DFT results

Task: estimate the DFT-PBEsol result for the (11$\bar{2}$0) surface of FePd$_{3}$ (#166) (8.2 Å thin film).
Answer: γ$_{surf}$ 2.05 J m⁻²

Task: estimate the DFT-PBEsol result for a (110) thin film of AgAuInY (~10 Å thick, outermost Ag replaced by Pd).
Answer: average nearest-neighbor distance 2.864 Å, vertical distance between the top and bottom atoms 7.535 Å and separation between a replacement atom and the closest atom in the rest of the thin film 2.764 Å

Q: What does DFT (r2SCAN) give for Hf substituting for Ti (next to 1 C and 5 O) in Ti4CO5 (P-1) (1 in 12) (remark: doubtful: the cell may not be fully relaxed)?
A: The lattice constant a is 3.010 Å, the b-axis length is 5.905 Å, the c-axis length is 6.572 Å, the mean dopant-site bond length (CN = 6) is 2.115 Å and the atomic volume change ΔΩ/Ω$_{0}$ is 0.641 %.

Task: estimate the PET-OMat-S (machine-learned potential) result for neutral $\mathrm{Mn_{Ge}}$ (10-fold site) in Ge$_{5}$Mn$_{12}$ (#155) (supercell of 34 atoms, under manganese-rich conditions).
Answer: formation energy 0.69 eV

Q: What does PET-OMAD-S (machine-learned potential) give for LaP$_{2}$Rh$_{2}$ (#139) (remark: without LO-TO splitting)?
A: The maximum zone-center phonon frequency (no LO-TO splitting) is 365 1/cm.

Task: estimate the DFT (r2SCAN) result for Al$_{2}$AsGa$_{3}$NP$_{3}$ (#20).
Answer: crystallographic density D$_{x}$ 4.011 g/cm3, average nearest-neighbor distance 2.171 Å, lattice constant a 5.313 Å, b-axis length 26.10 Å, c-axis length 5.314 Å and mean N–neighbor distance (4 nearest neighbors) 1.994 Å

Q: What does PBEsol+DMFT give for the (10$\bar{1}$0) surface of Al$_{3}$Nb$_{2}$Rh (#194) (13.5 Å thin film)?
A: The largest long-lived d-shell local moment in the paramagnetic state is 0.142 Bohr magnetons, the max. instantaneous d moment is 1.773 Bohr magnetons and the quasi-particle mass in units of the bare band mass is 1.105.

Task: estimate the hybrid DFT (HSE06) result for the (100) surface of Cs$_{2}$F$_{4}$V (#139) (8.5 Å thin film) (remark: not the ground state).
Answer: maximum site-projected spin moment 2.436 Bohr magnetons